DD-r²SCAN predicts that C on N's site next to Ga on Al's site in wurtzite AlN [P63mc] (in its lowest form at each charge) (remark: not checked against measurements) has a charge-state +1 relaxation volume, Fermi level pinned to the valence band edge of 6.3 Å^3, a relaxation volume in charge state +1 with the Fermi level at the conduction band minimum of 13.3 Å^3, a biaxial strain coefficient of the formation energy ((001) plane, tensile strain positive) in charge state +1, Fermi energy at the valence-band maximum of -54 meV/%, a strain derivative of the defect formation energy for uniaxial stress along [100] (tensile strain positive), charge state +1, E_F at the VBM, minimum over defect orientations of -39 meV/% and a max. dE_f/dε over orientations (uniaxial stress ∥ [100], tensile ε > 0, q = +1, E_F = E_VBM) of 20 meV/%.